Relaxed structures from a DFT study of these cases:
- an O vacancy with added 2 H near the interface of orthorhombic Hf0.5Zr0.5O2(100) on amorphous SiO2
- an O vacancy near the interface of orthorhombic Hf0.5Zr0.5O2(100) on amorphous SiO2

They can include metastable forms and reference structures, such as a clean host or a free molecule. Learned potentials proposed many of the starting structures, and made any amorphous part.

A periodic cell (H2Hf25O173Si37Zr25, charge +1, net moment 1 μB), relaxed in HSE06:
262
Lattice="11.3069 0 0 0.0483 11.343 0 0 0 25.8547" pbc="T T T"
O 9.697 7.953 0.009
O 11.216 10.228 0.048
O 2.878 5.981 0.127
O 6.767 1.032 0.173
O 4.955 7.636 0.219
O 7.275 8.818 0.248
O 9.332 1.858 0.277
O 0.357 6.755 0.296
O 4.903 4.098 0.406
O 2.468 10.906 0.369
Zr 2.432 1.804 0.943
Zr 9.138 4.088 0.94
Hf 1.104 4.955 0.952
Hf 3.568 9.274 1.054
Zr 11.31 8.56 1.184
Zr 4.654 5.821 1.26
Zr 6.855 10.658 1.276
Hf 10.482 0.57 1.427
Hf 5.93 2.75 1.355
Hf 8.239 7.362 1.387
O 8.811 10.713 1.748
O 4.26 1.577 1.78
O 10.936 3.678 1.838
O 6.597 6.168 1.853
O 1.872 8.431 1.889
O 7.712 3.29 2.418
O 5.348 10.058 2.413
O 0.955 1.052 2.451
O 2.042 3.364 2.457
O 9.926 7.894 2.546
O 3.23 5.55 2.632
O 8.907 5.577 2.57
O 4.173 7.889 2.649
O 6.496 0.989 2.744
O 11.05 10.196 2.686
O 0.734 6.12 2.912
O 7.51 8.657 2.948
O 5.32 3.993 3.005
O 3.041 10.708 3.021
O 9.821 1.598 3.093
Zr 4.617 0.471 3.601
Zr 0.286 2.807 3.604
Zr 7.08 5.077 3.627
Zr 2.446 7.295 3.596
Zr 9.289 9.658 3.702
Hf 5.672 8.56 3.949
Hf 7.978 1.781 4.002
Hf 3.461 4.038 3.995
Hf 10.334 6.264 3.992
Hf 1.281 10.846 3.97
O 3.56 1.953 4.478
O 10.391 4.216 4.503
O 5.858 6.504 4.457
O 1.297 8.766 4.502
O 8.143 11.072 4.529
O 0.554 1.244 5.022
O 7.335 3.523 5.032
O 9.617 8.056 5.032
O 5.1 10.317 5.04
O 2.799 5.779 5.096
O 1.733 3.507 5.237
O 8.509 5.782 5.185
O 3.982 8.054 5.258
O 10.75 10.337 5.267
O 6.243 1.257 5.351
O 7.013 8.8 5.634
O 9.224 1.993 5.719
O 4.721 4.226 5.71
O 0.239 6.505 5.691
O 2.518 11.058 5.709
Zr 4.611 6.308 6.246
Zr 2.365 1.757 6.276
Zr 9.149 4.039 6.257
Zr 0.118 8.599 6.25
Zr 6.902 10.848 6.266
Hf 8.178 7.392 6.535
Hf 10.406 0.599 6.588
Hf 5.883 2.838 6.65
Hf 1.413 5.102 6.623
Hf 3.694 9.659 6.607
O 11.001 3.971 7.13
O 6.463 6.218 7.072
O 1.963 8.561 7.14
O 4.174 1.707 7.227
O 8.704 10.823 7.193
O 0.875 1.102 7.581
O 9.942 7.926 7.608
O 7.649 3.411 7.658
O 3.189 5.64 7.68
O 5.466 10.202 7.692
O 8.831 5.663 7.792
O 4.317 7.951 7.844
O 11.058 10.195 7.836
O 6.546 1.13 8.005
O 2.034 3.388 7.969
O 7.568 8.507 8.239
O 9.818 1.78 8.338
O 0.825 6.274 8.311
O 5.28 3.965 8.426
O 3.126 10.804 8.378
Zr 6.997 5.211 8.83
Zr 2.542 7.406 8.844
Zr 0.186 2.88 8.908
Zr 9.232 9.702 8.888
Zr 4.798 0.593 9.003
Hf 10.281 6.396 9.119
Hf 1.25 10.831 9.119
Hf 5.767 8.658 9.22
Hf 7.996 1.894 9.313
Hf 3.481 4.025 9.336
O 10.388 4.378 9.748
O 5.756 6.581 9.684
O 1.333 8.784 9.692
O 3.632 1.993 9.985
O 8.514 11.31 9.984
O 0.646 1.228 10.089
O 9.715 8.119 10.193
O 7.362 3.694 10.268
O 2.818 5.807 10.286
O 8.453 5.994 10.348
O 10.822 10.338 10.386
O 5.134 10.352 10.354
O 3.94 8.15 10.496
O 6.338 1.337 10.665
O 1.682 3.552 10.677
O 7.3 9.072 10.668
O 9.305 2.266 11.03
O 0.126 6.572 10.979
O 2.396 10.98 11.066
O 4.767 4.313 11.194
Zr 2.21 1.639 11.47
Zr 9.103 4.309 11.45
Zr 4.523 6.379 11.478
Zr 0.2 8.663 11.455
Hf 10.044 0.461 11.595
Hf 8.311 7.589 11.697
Zr 6.844 10.832 11.776
Hf 1.306 5.29 11.871
Hf 6.232 3.12 12.006
Hf 3.532 9.559 11.998
O 6.416 6.763 12.132
O 1.924 8.464 12.317
O 10.881 4.08 12.507
O 8.424 0.055 12.611
O 0.326 1.545 12.588
O 3.092 5.884 12.926
O 9.864 8.181 12.87
O 8.606 5.778 12.955
O 10.9 10.358 12.952
O 5.044 10.664 13.044
O 3.378 1.312 13.084
O 4.587 8.03 13.106
O 7.18 8.924 13.138
O 6.02 1.571 13.267
Si 0.222 2.919 13.407
O 1.786 3.459 13.428
Si 6.135 7.761 13.453
O 6.643 4.265 13.632
O 0.808 6.108 13.681
Si 4.734 0.767 13.786
H 4.233 3.622 14.022
Si 10.255 9.306 14.006
Si 7.564 5.455 14.202
Si 2.251 6.298 14.327
O 2.543 10.125 14.263
H 2.237 11.032 14.38
Si 2.92 3.659 14.649
O 6.624 6.765 14.632
O 10.859 2.672 14.804
O 0.229 8.764 14.825
O 2.579 7.659 15.121
O 9.103 9.583 15.104
Si 1.756 9.031 15.238
O 2.642 5.086 15.34
O 4.614 0.799 15.422
O 8.457 5.179 15.522
O 2.67 2.451 15.686
O 0.283 0.341 15.959
Si 10.926 1.802 16.163
Si 3.99 1.901 16.459
O 9.472 7.423 16.523
O 9.393 1.572 16.585
O 4.922 3.235 16.599
Si 9.109 8.995 16.637
O 1.662 9.626 16.743
Si 9.283 5.839 16.751
O 10.665 5.027 16.982
O 0.414 2.684 17.249
Si 0.42 10.583 17.179
O 7.392 3.067 17.317
O 7.682 9.189 17.42
O 10.324 9.786 17.379
Si 5.962 3.621 17.783
Si 8.602 2.174 17.857
O 3.639 1.388 17.95
Si 10.965 3.854 18.076
O 6.04 5.193 18.168
O 8.578 5.605 18.167
O 0.662 0.093 18.515
O 8.041 0.932 18.698
O 9.639 3.116 18.676
Si 6.994 8.939 18.901
Si 7.27 5.838 19.046
O 5.506 2.787 19.083
O 5.384 9.077 19.189
O 0.565 4.374 19.276
O 7.244 7.412 19.307
Si 4.232 1.855 19.406
O 1.23 6.909 19.662
O 7.715 9.968 19.911
Si 8.383 0.06 20.008
O 0.559 9.4 19.979
Si 0.244 10.966 19.997
O 4.738 0.558 20.19
O 9.995 11.199 20.181
Si 1.1 5.441 20.334
O 3.253 2.645 20.434
O 3.038 8.702 20.437
O 7.398 5.072 20.451
Si 1.493 8.242 20.545
Si 4.639 8.79 20.625
O 2.564 5.075 20.868
O 0.942 0.423 21.159
O 5.012 4.386 21.247
O 7.901 0.9 21.268
Si 3.502 3.917 21.441
O 5.178 7.446 21.351
O 0.145 5.529 21.64
Si 6.522 4.616 21.725
O 5.009 9.925 21.721
Si 4.667 0.155 21.761
O 0.955 7.973 22.052
O 7.141 3.248 22.289
O 3.227 0.428 22.367
Si 7.191 1.655 22.464
Si 1.657 0.636 22.575
O 5.719 1.016 22.631
Si 0.411 6.633 22.802
O 6.474 5.771 22.858
Si 5.455 7.03 22.893
O 3.284 3.692 23.034
O 1.348 2.104 23.178
O 4.079 6.697 23.65
O 10.374 6.738 23.681
O 6.171 8.225 23.742
O 1.226 10.885 23.679
O 8.095 1.397 23.785
O 1.603 6.259 23.811
Si 2.467 2.831 24.138
Si 2.813 6.944 24.652
O 3.296 1.724 24.955
O 2.659 8.464 25.178
Si 7.95 1.878 25.291
Si 10.197 6.412 25.269
Si 5.893 8.664 25.25
Si 1.156 11.065 25.264
O 1.859 3.549 25.511
O 10.698 4.773 25.532
O 7.457 3.375 25.656
O 5.228 10.086 25.652
O 0.604 1.185 25.789
O 8.656 5.862 25.821

A periodic cell (H2Hf25O173Si37Zr25), relaxed in HSE06:
262
Lattice="11.3069 0 0 0.0483 11.343 0 0 0 25.8547" pbc="T T T"
O 9.712 7.975 0.013
O 2.897 5.989 0.15
O 11.218 10.245 0.055
O 6.772 1.061 0.16
O 4.973 7.642 0.227
O 7.29 8.838 0.245
O 9.339 1.888 0.279
O 0.371 6.777 0.305
O 4.926 4.135 0.396
O 2.473 10.914 0.358
Zr 2.433 1.827 0.95
Zr 9.138 4.121 0.954
Hf 1.114 4.972 0.957
Hf 3.584 9.291 1.046
Zr 11.319 8.582 1.2
Zr 4.67 5.837 1.291
Zr 6.862 10.687 1.265
Hf 10.483 0.599 1.434
Hf 5.939 2.783 1.354
Hf 8.25 7.394 1.398
O 8.814 10.746 1.741
O 4.269 1.613 1.762
O 10.932 3.712 1.844
O 6.611 6.207 1.865
O 1.886 8.457 1.88
O 0.957 1.09 2.447
O 7.712 3.327 2.424
O 2.04 3.408 2.435
O 5.346 10.088 2.384
O 8.909 5.613 2.586
O 4.181 7.92 2.649
O 9.93 7.927 2.558
O 6.502 1.023 2.733
O 3.228 5.589 2.653
O 11.053 10.229 2.686
O 0.731 6.156 2.925
O 7.516 8.697 2.947
O 5.318 4.051 2.988
O 3.043 10.747 3.004
O 9.822 1.632 3.095
Zr 4.619 0.51 3.596
Zr 0.284 2.853 3.611
Zr 7.083 5.122 3.647
Zr 2.451 7.331 3.61
Zr 9.296 9.693 3.718
Hf 5.682 8.595 3.946
Hf 7.979 1.818 4.012
Hf 3.457 4.085 4.012
Hf 10.334 6.304 4.015
Hf 1.287 10.884 3.967
O 3.543 2.001 4.433
O 10.382 4.253 4.514
O 5.867 6.544 4.466
O 1.294 8.803 4.495
O 8.147 11.11 4.519
O 0.549 1.287 5.011
O 7.335 3.567 5.043
O 5.108 10.35 5.001
O 2.789 5.827 5.12
O 9.61 8.102 5.051
O 1.719 3.559 5.227
O 8.51 5.832 5.218
O 3.985 8.084 5.243
O 6.246 1.3 5.326
O 10.758 10.383 5.265
O 7.013 8.832 5.647
O 9.219 2.038 5.74
O 4.726 4.279 5.697
O 0.224 6.545 5.705
O 2.52 11.104 5.681
Zr 2.35 1.807 6.263
Zr 9.148 4.091 6.293
Zr 4.605 6.357 6.272
Zr 0.117 8.64 6.265
Zr 6.903 10.893 6.269
Hf 10.416 0.643 6.595
Hf 5.899 2.891 6.641
Hf 8.161 7.44 6.586
Hf 3.686 9.687 6.58
Hf 1.398 5.154 6.659
O 4.182 1.752 7.125
O 6.458 6.26 7.099
O 1.962 8.574 7.117
O 10.979 4.016 7.167
O 8.72 10.869 7.175
O 0.874 1.161 7.571
O 9.937 7.973 7.633
O 5.441 10.249 7.613
O 7.666 3.448 7.69
O 3.187 5.686 7.705
O 8.801 5.714 7.844
O 4.312 8.006 7.839
O 11.084 10.244 7.823
O 2.023 3.438 7.936
O 6.561 1.175 7.961
O 0.795 6.299 8.335
O 7.565 8.606 8.304
O 3.108 10.827 8.324
O 9.835 1.786 8.404
O 5.278 3.983 8.403
Zr 4.764 0.641 8.902
Zr 6.951 5.255 8.896
Zr 2.543 7.483 8.878
Zr 9.283 9.751 8.87
Zr 0.239 2.902 8.951
Hf 10.251 6.433 9.175
Hf 1.28 10.871 9.159
Hf 8.001 1.922 9.298
Hf 3.454 4.096 9.34
Hf 5.733 8.737 9.261
O 5.745 6.667 9.671
O 1.247 8.8 9.652
O 3.569 1.993 9.84
O 10.371 4.38 9.836
O 8.392 11.295 9.973
O 0.745 1.282 10.081
O 9.64 8.173 10.225
O 5.234 10.505 10.212
O 7.344 3.695 10.339
O 2.747 5.896 10.284
O 8.443 5.978 10.397
O 10.781 10.409 10.367
O 3.932 8.266 10.506
O 6.274 1.429 10.603
O 1.709 3.59 10.667
O 7.089 9.007 10.926
O 4.752 4.466 11.014
O 0.06 6.584 11.008
O 9.203 2.241 11.119
O 2.353 10.898 11.066
Zr 0.17 8.688 11.444
Zr 2.343 1.601 11.535
Zr 9.065 4.286 11.475
Zr 4.447 6.518 11.451
Hf 10.005 0.434 11.654
Zr 6.776 10.934 11.68
Hf 8.264 7.57 11.824
Hf 5.888 3.005 11.857
Hf 1.272 5.292 11.857
H 3.994 2.595 12.082
O 6.386 6.512 12.127
O 1.87 8.333 12.297
O 0.328 1.477 12.537
O 10.89 3.998 12.507
Hf 3.346 9.659 12.45
O 8.444 11.252 12.613
O 3.062 5.792 12.93
O 9.918 8.18 12.877
O 8.752 5.797 12.979
O 10.941 10.343 12.952
O 3.333 0.649 13.104
O 5.296 10.427 13.142
O 5.906 1.462 13.186
O 7.286 3.873 13.155
O 4.618 7.855 13.181
Si 0.255 2.829 13.381
O 1.867 3.239 13.387
Si 6.112 7.349 13.549
O 7.33 8.353 13.52
O 0.788 5.92 13.736
Si 4.78 0.507 13.836
H 4.298 3.456 14.039
Si 10.33 9.278 14.024
Si 7.715 5.172 14.088
O 2.722 9.825 14.323
Si 2.237 6.131 14.366
Si 2.959 3.486 14.631
O 6.426 6.094 14.569
O 10.933 2.584 14.801
O 0.291 8.723 14.839
O 9.187 9.597 15.124
O 2.658 4.886 15.334
O 2.501 7.418 15.276
Si 1.841 8.9 15.276
O 8.568 4.967 15.449
O 4.736 0.665 15.466
O 2.731 2.262 15.651
O 0.267 0.242 15.992
Si 10.966 1.721 16.167
O 9.426 7.33 16.413
Si 4.043 1.758 16.459
O 9.418 1.548 16.578
O 4.945 3.12 16.592
Si 9.146 8.92 16.61
Si 9.305 5.743 16.677
O 1.701 9.517 16.786
O 10.704 4.988 16.991
Si 0.453 10.468 17.182
O 0.444 2.624 17.255
O 7.405 3.008 17.327
O 7.718 9.124 17.404
O 10.368 9.64 17.415
Si 5.966 3.547 17.776
Si 8.632 2.13 17.856
O 3.673 1.294 17.965
Si 10.998 3.803 18.07
O 6.022 5.124 18.149
O 8.548 5.539 18.074
O 0.681 0.007 18.513
O 8.083 0.889 18.709
O 9.663 3.082 18.674
Si 7.035 8.887 18.884
Si 7.271 5.778 18.993
O 5.521 2.726 19.088
O 5.432 9.053 19.201
O 0.577 4.337 19.284
O 7.254 7.348 19.273
Si 4.249 1.795 19.414
O 1.248 6.878 19.672
O 7.779 9.902 19.895
Si 8.418 0.008 20.014
O 0.572 9.361 20.038
Si 0.275 10.928 20.005
O 4.759 0.514 20.22
O 10.03 11.182 20.215
Si 1.114 5.408 20.337
O 3.271 2.601 20.433
O 7.418 5.025 20.406
O 3.075 8.671 20.423
Si 1.533 8.206 20.557
Si 4.675 8.762 20.628
O 2.582 5.036 20.857
O 0.988 0.409 21.145
O 5.029 4.358 21.222
O 7.899 0.821 21.281
Si 3.523 3.882 21.43
O 5.206 7.416 21.357
Si 6.543 4.582 21.688
O 0.172 5.501 21.656
O 5.03 9.888 21.742
Si 4.686 0.119 21.791
O 1.032 7.927 22.074
O 7.158 3.206 22.241
O 3.247 0.394 22.398
Si 7.209 1.62 22.461
Si 1.676 0.626 22.575
O 5.738 0.984 22.657
O 6.503 5.732 22.829
Si 0.452 6.603 22.82
Si 5.484 6.993 22.898
O 3.312 3.674 23.025
O 1.37 2.102 23.163
O 4.11 6.662 23.658
O 10.409 6.747 23.686
O 1.215 10.892 23.681
O 8.12 1.41 23.785
O 1.633 6.218 23.836
O 6.205 8.182 23.751
Si 2.478 2.834 24.135
Si 2.844 6.931 24.661
O 3.3 1.732 24.959
O 2.692 8.458 25.16
Si 5.91 8.662 25.248
Si 7.962 1.905 25.289
Si 10.214 6.435 25.279
Si 1.155 11.081 25.268
O 1.863 3.565 25.498
O 10.704 4.795 25.538
O 7.47 3.403 25.649
O 5.241 10.089 25.621
O 0.608 1.204 25.786
O 8.667 5.891 25.829

A periodic cell (H2Hf25O173Si37Zr25, charge +3, net moment 1 μB), relaxed in HSE06:
262
Lattice="11.3069 0 0 0.0483 11.343 0 0 0 25.8547" pbc="T T T"
O 11.151 10.235 0.025
O 2.853 5.976 0.063
O 6.696 1.053 0.217
O 0.321 6.751 0.243
O 4.933 7.643 0.211
O 7.243 8.835 0.229
O 9.269 1.88 0.285
O 2.409 10.887 0.339
O 4.846 4.087 0.385
Zr 2.382 1.795 0.907
Zr 9.093 4.095 0.908
Hf 1.08 4.953 0.879
Hf 3.517 9.249 0.969
Zr 11.245 8.553 1.132
Zr 4.604 5.812 1.214
Hf 8.185 7.363 1.332
Zr 6.784 10.652 1.259
Hf 10.425 0.574 1.398
Hf 5.872 2.755 1.354
O 8.748 10.729 1.738
O 4.198 1.592 1.78
O 10.889 3.707 1.817
O 6.547 6.175 1.828
O 1.818 8.426 1.819
O 0.88 1.067 2.437
O 7.653 3.303 2.422
O 1.987 3.362 2.427
O 5.269 10.064 2.383
O 3.131 5.556 2.549
O 9.849 7.912 2.503
O 8.849 5.589 2.554
O 4.101 7.902 2.665
O 10.996 10.196 2.66
O 6.421 1.003 2.779
O 0.655 6.164 2.885
O 7.441 8.675 2.929
O 5.255 4.042 2.98
O 2.961 10.733 2.999
O 9.76 1.612 3.085
Zr 2.342 7.298 3.525
Zr 4.522 0.468 3.566
Zr 0.212 2.829 3.558
Zr 7.029 5.093 3.586
Zr 9.217 9.684 3.648
Hf 3.39 4.059 3.923
Hf 5.606 8.573 3.923
Hf 1.212 10.87 3.938
Hf 7.919 1.799 3.991
Hf 10.254 6.301 3.951
O 5.815 6.512 4.446
O 3.507 1.984 4.463
O 10.33 4.261 4.488
O 1.253 8.792 4.476
O 8.095 11.092 4.512
O 0.499 1.272 5.018
O 7.279 3.558 5.031
O 2.749 5.799 5.025
O 9.56 8.097 5.015
O 5.05 10.332 5.007
O 1.654 3.543 5.176
O 8.441 5.838 5.202
O 10.694 10.381 5.254
O 6.239 1.282 5.431
O 4.005 8.054 5.361
O 6.976 8.824 5.633
O 9.177 2.044 5.723
O 4.68 4.253 5.68
O 0.168 6.556 5.658
O 2.478 11.09 5.683
Zr 2.294 1.793 6.203
Zr 9.092 4.088 6.225
Zr 4.609 6.261 6.191
Zr 0.04 8.646 6.196
Zr 6.872 10.829 6.235
Hf 1.33 5.145 6.517
Hf 8.134 7.449 6.546
Hf 10.352 0.647 6.565
Hf 5.877 2.886 6.648
Hf 3.644 9.678 6.592
O 10.928 4.013 7.115
O 6.406 6.347 7.134
O 1.883 8.569 7.092
O 4.09 1.875 7.201
O 8.664 10.893 7.173
O 0.802 1.188 7.604
O 3.093 5.713 7.596
O 9.884 8.002 7.62
O 5.394 10.286 7.64
O 7.623 3.5 7.672
O 1.965 3.446 7.847
O 8.797 5.747 7.831
O 11.024 10.261 7.85
O 6.41 1.314 8.145
O 4.162 8.135 8.132
O 0.725 6.296 8.283
O 7.517 8.632 8.329
O 3.018 10.926 8.286
O 9.765 1.82 8.392
O 5.25 4.144 8.421
Zr 2.339 7.459 8.763
Zr 4.615 0.67 8.888
Zr 0.12 2.976 8.875
Zr 7.008 5.284 8.853
Zr 9.226 9.78 8.881
Hf 3.39 4.109 9.104
Hf 1.18 10.994 9.117
Hf 10.197 6.494 9.172
Hf 7.965 1.936 9.347
Hf 5.738 8.814 9.309
O 1.348 8.93 9.7
O 10.441 4.501 9.801
O 5.723 6.676 9.789
O 8.226 11.257 9.866
O 3.671 2.157 9.988
O 0.629 1.381 10.194
O 2.957 5.886 10.228
O 7.312 3.769 10.263
O 9.715 8.223 10.251
O 5.252 10.619 10.254
O 1.667 3.688 10.449
O 8.426 6.087 10.416
O 10.765 10.528 10.455
O 2.409 11.123 10.917
O 6.526 1.494 11.013
O 0.3 6.722 11.016
O 7.131 8.972 10.963
O 9.317 2.295 11.082
O 4.267 8.458 11.109
Zr 4.592 6.551 11.436
Zr 2.258 1.795 11.488
O 4.772 4.316 11.539
Zr 9.101 4.335 11.493
Zr 0.225 8.829 11.454
Zr 6.972 10.901 11.649
Hf 1.354 5.239 11.681
Hf 10.265 0.645 11.808
Hf 8.32 7.596 11.892
Hf 6.411 3.156 12.09
H 4.007 3.968 12.097
Hf 3.436 10.018 12.214
O 6.421 6.351 12.314
O 1.919 8.833 12.42
O 8.556 0.028 12.569
O 11.002 4.259 12.563
O 0.528 1.872 12.727
O 2.795 3.46 12.83
O 2.749 6.224 12.831
O 9.957 8.397 12.854
O 3.306 0.732 13.009
O 8.916 5.941 13.029
O 11.075 10.548 13.087
O 5.413 10.783 13.115
O 7.888 3.751 13.402
O 5.488 2.138 13.513
O 7.283 8.264 13.614
Si 0.076 3.13 13.681
Si 4.73 0.779 13.838
Si 6.351 7.014 13.837
O 4.733 7.232 13.974
Si 10.402 9.429 14.06
Si 8.24 5.102 14.261
Si 3.328 6.476 14.35
Si 2.683 3.711 14.461
O 2.977 9.809 14.519
O 1.106 4.024 14.555
O 10.388 2.387 14.684
O 6.89 5.851 14.813
O 0.374 8.732 14.77
O 3.551 4.994 14.928
O 9.246 9.654 15.148
H 3.431 10.419 15.128
O 2.479 7.383 15.342
O 2.916 2.457 15.401
Si 1.853 8.876 15.353
O 4.573 0.613 15.467
O 9.227 4.983 15.502
O 0.262 0.29 15.94
Si 10.784 1.701 16.122
Si 4.072 1.902 16.389
O 5.12 3.124 16.514
O 9.575 7.422 16.492
Si 9.193 8.993 16.655
O 9.375 1.373 16.796
Si 9.585 5.852 16.846
O 1.714 9.591 16.787
O 0.365 2.721 17.012
Si 0.469 10.578 17.189
O 10.976 5.216 17.336
O 7.516 3.081 17.407
O 7.744 9.161 17.389
O 10.407 9.738 17.427
Si 6.036 3.567 17.781
O 3.55 1.509 17.863
Si 8.675 2.162 18.016
O 8.589 5.553 18.041
Si 11.149 3.798 18.118
O 6.062 5.147 18.147
O 0.725 0.117 18.498
O 9.795 3.111 18.71
O 8.029 1.039 18.945
Si 7.04 8.892 18.867
O 5.5 2.726 19.042
Si 7.322 5.795 18.983
O 5.425 8.991 19.13
O 7.329 7.366 19.247
Si 4.177 1.857 19.349
O 0.842 4.121 19.327
O 1.259 6.789 19.603
O 0.689 9.352 19.864
O 7.726 9.928 19.883
Si 0.312 10.903 19.958
O 4.588 0.488 20.067
O 10.052 11.061 20.102
Si 8.491 11.324 20.087
Si 1.207 5.333 20.324
O 3.265 2.653 20.428
O 7.469 5.034 20.39
O 3.094 8.555 20.399
Si 1.533 8.14 20.465
Si 4.686 8.716 20.576
O 2.677 5.11 20.929
O 0.96 0.373 21.137
O 5.103 4.299 21.238
O 5.267 7.4 21.323
Si 3.579 3.898 21.45
O 8.069 0.671 21.464
O 0.19 5.428 21.59
O 5.034 9.897 21.631
Si 4.64 0.119 21.651
Si 6.618 4.558 21.679
O 0.923 7.909 21.954
O 7.277 3.179 22.185
O 3.239 0.355 22.365
O 5.705 1.046 22.436
Si 7.221 1.593 22.434
Si 1.672 0.598 22.549
Si 0.404 6.573 22.727
O 6.54 5.71 22.824
Si 5.509 6.965 22.861
O 3.346 3.659 23.04
O 1.382 2.077 23.139
O 4.118 6.644 23.612
O 10.367 6.686 23.616
O 1.603 6.24 23.746
O 6.191 8.171 23.731
O 1.191 10.872 23.657
O 7.988 1.359 23.838
Si 2.483 2.809 24.107
Si 2.822 6.918 24.568
O 3.282 1.704 24.96
O 2.674 8.442 25.098
Si 10.166 6.399 25.207
Si 5.869 8.657 25.212
Si 1.096 11.063 25.233
Si 7.875 1.887 25.313
O 1.834 3.535 25.47
O 10.656 4.76 25.496
O 5.197 10.08 25.608
O 7.391 3.388 25.665
O 0.551 1.184 25.767
O 8.619 5.859 25.788
O 9.655 7.94 25.803
